Calculations on monoclinic AgInAs2O7 (C2/c, monoclinic) with r2SCAN+SOC yield a magnitude of the valence-band spin splitting of 0.00 meV, an α (VB spin splitting) of 0.00 eV Å, a CB spin splitting of 0.00 meV and a conduction-band spin-splitting constant α of 0.00 eV Å.
With r2SCAN+SOC, we obtain for triclinic C4H5ON2I (P-1, triclinic) a magnitude of the valence-band spin splitting of 0.00 meV, an α (VB spin splitting) of 0.00 eV Å, a CB spin splitting of 0.00 meV and a conduction-band spin-splitting constant α of 0.00 eV Å.
Calculations on triclinic LiAu2Br5 (P1, triclinic) with r2SCAN+SOC yield a magnitude of the valence-band spin splitting of 34 meV, an α (VB spin splitting) of 0.27 eV Å, a CB spin splitting of 23 meV and a conduction-band spin-splitting constant α of 0.28 eV Å.
With r2SCAN+SOC, we obtain for monoclinic NaLiIn2I4 (P2/m, monoclinic) a magnitude of the valence-band spin splitting of 0.00 meV, an α (VB spin splitting) of 0.00 eV Å, a CB spin splitting of 0.00 meV and a conduction-band spin-splitting constant α of 0.00 eV Å.
With r2SCAN+SOC, we obtain for Rb2TlZrOF5 (I4mm) a magnitude of the valence-band spin splitting of 0.00 meV, a CB spin splitting of 37 meV and a conduction-band spin-splitting constant α of 0.25 eV Å.
With r2SCAN+SOC, we obtain for monoclinic calcium metatantalate (C2/m, monoclinic) a magnitude of the valence-band spin splitting of 0.00 meV, an α (VB spin splitting) of 0.00 eV Å, a CB spin splitting of 0.00 meV and a conduction-band spin-splitting constant α of 0.00 eV Å.
With r2SCAN+SOC, we obtain for Ba4SeS3 (Cmmm) a magnitude of the valence-band spin splitting of 0.00 meV, an α (VB spin splitting) of 0.00 eV Å, a CB spin splitting of 0.00 meV and a conduction-band spin-splitting constant α of 0.00 eV Å.
With r2SCAN+SOC, we obtain for cubic Sr2P7Br (P2_13, cubic) a magnitude of the valence-band spin splitting of 6 meV and a CB spin splitting of 0.00 meV.
Calculations on trigonal Cs2NaGaCl6 (P-3m1, trigonal) with r2SCAN+SOC yield a magnitude of the valence-band spin splitting of 0.00 meV, an α (VB spin splitting) of 0.00 eV Å, a CB spin splitting of 0.00 meV and a conduction-band spin-splitting constant α of 0.00 eV Å.
Calculations on rhombohedral tellurium (R-3, rhombohedral) with r2SCAN+SOC yield a magnitude of the valence-band spin splitting of 0.00 meV, an α (VB spin splitting) of 0.00 eV Å, a CB spin splitting of 0.00 meV and a conduction-band spin-splitting constant α of 0.00 eV Å.
Calculations on triclinic C7H7N3OS (P-1, triclinic) with r2SCAN+SOC yield a magnitude of the valence-band spin splitting of 0.00 meV, an α (VB spin splitting) of 0.00 eV Å, a CB spin splitting of 0.00 meV and a conduction-band spin-splitting constant α of 0.00 eV Å.
Calculations on monoclinic C13H14N2O4S2 (P2_1, monoclinic) with r2SCAN+SOC yield a magnitude of the valence-band spin splitting of 0.00 meV and a CB spin splitting of 0.00 meV.